Simulation summary

PBE0-D3(BJ)/SMD//B3LYP-D4 with no outer waters run on the aqueous conversion of [Ru(C3H2O4)(OH)(H2O)4]⁻ (octahedral, singlet, ligand bound by 1 carboxyl O) to [Ru(C3H2O4)(OH)(H2O)3]⁻ (octahedral, singlet, ligand bound by 2 carboxyl O), balanced by liquid water; ligand, in any protonation state: malonate (remark: not checked against measurements) finished: standard Gibbs energy change at 25 °C = -17.2 kJ/mol
LAK with a full core hole on r2SCAN geometries run on amorphous InZnO_x (In/Zn = 5/1), O atom (neighbours Zn at 2.04 Å (which has 4 O), In at 2.07 Å (5 O), In at 2.16 Å (6 O), In at 2.52 Å (6 O); 2.38 Å from the defect) at an O vacancy (charge +2; the missing O was bonded to 4 In; nearest metals In at 2.4 Å, In at 2.4 Å, In at 2.5 Å, In at 2.6 Å and Zn at 3.7 Å), 1 eV smearing, energy calibration from the experimental ZnO peak position (remark: such values missed their lab check; a learned potential made the glass) finished: onset of the O K-edge absorption (where the cross-section reaches 0.25 Mb) = 530.93 eV, centroid of the O K-edge absorption (over 528 to 548 eV) = 538.38 eV, peak energy of the O K-edge absorption (1st of 4 peaks) = 532.9 eV, peak energy of the O K-edge absorption (2nd of 4 peaks) = 535.5 eV, peak energy of the O K-edge absorption (3rd of 4 peaks) = 539.9 eV, peak energy of the O K-edge absorption (4th of 4 peaks) = 544.8 eV
RPBE//rev-vdW-DF2 run on cleavage of CH₃CHCH₂N(CH₃)CH₃* into CH₃CHCHN(CH₃)CH₃* and H* on the Al/Cu-terminated (101) surface of θ-phase CuAl₂ finished: activation barrier from the adsorbed reactant = 0.92 eV
DFT (r2SCAN) run on Σ3 (111)[11̄0] symmetric tilt CSL boundary in CsCl-type RhAl with Al substituted by Zr, preferred segregation site, areal solute density 1/0.61 nm⁻² finished: shortest Zr-Rh distance from the solute = 2.61 Å, shortest Zr-Al distance from the solute = 2.92 Å, Voronoi volume of the Zr solute = 14.2 Å³
DD-PBE0 on HSE06 geometries run on hexagonal La₂O₃, (Y_La–Y_La) defect complex, charge -1, spin 1/2, about C1 symmetry, nucleus: La with 7 O at 2.34 to 2.93 Å, 3.79 Å from the atom with the most spin (remark: the defect's images may have set the spin's place; the isotropic part lacks core polarization) finished: isotropic ¹³⁹La hyperfine coupling a = -2.32 MHz, axial ¹³⁹La hyperfine coupling b (A∥ = a + 2b) = 5.26 MHz
LAK on r2SCAN geometries run on amorphous phase of In-Ga-Zn-O with 3:2:1 cation stoichiometry, O atom (bonded to 3 In; to 4 In without the defect; 3.61 Å from the defect) at interstitial H (charge -1; as a hydroxyl; nearest metals In at 2.5 Å, In at 2.6 Å, Ga at 2.6 Å, In at 2.6 Å and In at 2.8 Å) (remark: such values missed their lab check; a learned potential made the glass; it may ionize in a larger cell; metals trap two of the electrons, and in HSE06 such forms are almost never as stable as charge +1) finished: quadrupole coupling C_Q of ¹⁷O = 3.44 MHz
PBEsol (partly with r2SCAN force constants) + T-matrix and Boltzmann transport run on B4 ZnO, Sb_Zn defect, q = +2, S = 1/2, no electron-phonon scattering, defect density 1e20 cm⁻³, orientational average (remark: the same calculation in r2SCAN missed its lab check on dopants that give free carriers; the defect's scattering is probably a little low; leaves out scattering by the defect's spin or reorientation) finished: lattice thermal conductivity at 300 K (free paths limited by boundaries to 20 nm) = 7.60 W/(m K), lattice thermal conductivity at 300 K (free paths limited by boundaries to 100 nm) = 11.9 W/(m K), lattice thermal conductivity at 300 K (free paths limited by boundaries to 1000 nm) = 16.3 W/(m K)
r2SCAN+rVV10 run on α-quartz SiO₂(101̄0) surface with 7.6 vicinal Si-OH groups per nm², etch step (*O)3SiF + H2O(g) → (*O)2SiF(OH) + *OH (H2O breaking the Si-O back bond), supercell cross-section 1.31 nm² finished: length of the new Si-O bond in the product = 1.62 Å, length of the new O-H bond in the product = 0.97 Å
DFT (r2SCAN) run on zincblende GaP (F4̄3m), vanadium hopping between interstitial positions, path: the lowest for long-range travel, charge 0 (remark: not checked against measurements) finished: lowest principal value of the saddle's elastic dipole less the ground state's orientation average (positive if it expands the crystal) = 1.7 eV, middle principal value of the saddle's elastic dipole less the ground state's orientation average (positive if it expands the crystal) = 6.5 eV, highest principal value of the saddle's elastic dipole less the ground state's orientation average (positive if it expands the crystal) = 6.5 eV
optB88-vdW//rev-vdW-DF2 run on reaction Ni(CO)₄* → Ni(CO)₃* + CO* on Ni/Si-terminated NiSi(111) precovered with 2.6 N(CH₃)₂ per nm², cell cross-section 1.16 nm^2 (remark: the same calculation in rev-vdW-DF2 missed its lab check on clean surfaces' barriers; the layer rearranges into a higher form than its reference, and a lower one may exist; any barrier to entering the layer is left out) finished: energy of the transition state relative to the gas-phase reactant = -0.07 eV
r2SCAN on HSE06 geometries run on 4H-SiC (P6₃mc), (P_C–Sc_Si) defect complex, 4H polytype, charge +1, spin 1/2, on the quasi-cubic site of C and the quasi-cubic site of Si, about Cs symmetry, nucleus: Si with 4 C at 1.86 to 1.88 Å, 1.86 Å from the atom with the most spin, mean of 2 alike (remark: the isotropic part lacks core polarization) finished: isotropic ²⁹Si hyperfine coupling a = 26.2 MHz, axial ²⁹Si hyperfine coupling b (A∥ = a + 2b) = 0.72 MHz
hybrid DFT (HSE06) run on ordered Hf₀.₅Zr₀.₅O₂ (Pc), (Sr_Hf–Sr_Hf) defect complex, polar orthorhombic phase, Hf and Zr in alternate (001) planes, charge -1, spin 1/2, about C1 symmetry, nucleus: Sr with 8 O at 2.34 to 3.08 Å, part of the defect, 3.51 Å from the atom with the most spin (remark: this charge is never the stable one; the isotropic part lacks core polarization) finished: isotropic ⁸⁷Sr hyperfine coupling a = -0.12 MHz, axial ⁸⁷Sr hyperfine coupling b (A∥ = a + 2b) = -0.07 MHz
transition-state theory with Eckart tunneling on CCSD(T)//ωB97X-D3(BJ) run on gas-phase addition reaction of MoOCl₄ with HF giving Mo(OH)Cl₄F (remark: not checked against measurements; may be far slower at low pressure; its basis overbinds saddles with such heavy atoms, so the barrier is probably too low) finished: log10 of the rate constant in cm³ molecule⁻¹ s⁻¹ (100 °C, high-pressure limit) = -30.4, log10 of the rate constant in cm³ molecule⁻¹ s⁻¹ (200 °C, high-pressure limit) = -26.8, log10 of the rate constant in cm³ molecule⁻¹ s⁻¹ (300 °C, high-pressure limit) = -24.4, log10 of the rate constant in cm³ molecule⁻¹ s⁻¹ (400 °C, high-pressure limit) = -22.7
PBEsol ΔSCF on HSE06 geometries run on a-HfO₂/a-In₃GaZn₂O₈ stack, Hf atom (bonded to 7 O at 2.05 to 2.32 Å; bonded to the added O; 3.2 Å into the amorphous HfO2 from the interface) at interstitial O (charge 0; 2.8 Å into the amorphous HfO2 from the interface) in a stack (remark: atoms' shifts narrowly missed their lab check; one small model of the interface; includes a wider rearrangement of the stack; atoms move off their sites; the frozen core made Hf's shifts 21% too large in test molecules) finished: core-level Hf 4f binding-energy shift (relative to the mean line inside the amorphous HfO2 without the defect) = 0.36 eV, initial-state part of the Hf 4f shift (relative to the mean line inside the amorphous HfO2 without the defect) = 0.42 eV, final-state (screening) part of the Hf 4f shift (relative to the mean line inside the amorphous HfO2 without the defect) = -0.06 eV
RPBE//rev-vdW-DF2 run on W((CH3)3CN)2(N(CH3)2)2 adsorbed on Si-terminated tetragonal WSi2(112) (remark: the same calculation in rev-vdW-DF2 missed its lab check) finished: adsorption energy (negative if bound) = -0.03 eV
ωB97M-V//r2SCAN+rVV10 run on fluorinated α-phase Al₂O₃(0001) with 10.2 F per square nanometre, reaction Al* + 3 F* + CH3COOH(g) → Al vacancy + AlF2(CH3COO)(g) + HF(g) at a top Al atom (originally bonded to 3 F and 3 O), after surface restructuring, in a cell of 1.37 nm² (remark: r2SCAN+rVV10 missed its lab check on which materials etch; the surface has many rebuilt forms, and lower ones may exist) finished: overall reaction energy per atom removed = 4.17 eV